When a substitutional boron impurity at the carbon site (B_C) (next to 3 Cr and 3 Mo) in trigonal tantalum chromium molybdenum carbide TaCrMoC3 in P3m1, No. 156 ((0001)-oriented, in-plane biaxial strain of +1%, 1 of 12 sites doped) is calculated with PBE, the cell parameter a is 3.124 angstrom, the c-axis length is 7.271 angstrom, the average bond length at the dopant site (6 nearest neighbors) is 2.232 angstrom and the change in average atomic volume is -0.123 %. When monoclinic SeS2 in C2, No. 5 is calculated with PBE+D3(BJ), the cell parameter a is 7.553 angstrom, the b lattice parameter is 4.030 angstrom, the c-axis length is 4.668 angstrom, the crystal density is 3.345 g/cm3, the mean nearest-neighbour distance is 2.141 angstrom and the avg. distance from Se to its 2 NNs is 2.269 angstrom.